Computed values

Pb5SSe2Te2(100) slab (Immm, no. 71), 8.8 Å film / HSE06 / theoretical lowest direct band-gap energy E_dir: 1.103 eV
Cs2PbF6 (P-3m1), (10-10) surface, 11.1 Å film / HSE06 / theoretical lowest direct band-gap energy E_dir: 5.987 eV
LiC2HO2 (P-1), (010) surface, 9.4 Å film / N12 / theoretical lowest direct band-gap energy E_dir: 3.283 eV
ordered Hf0.6Ti0.4S2 (C2/m, no. 12), ultrathin sheet, 2 layers / HSE06+D3(BJ) / theoretical lowest direct band-gap energy E_dir: 1.337 eV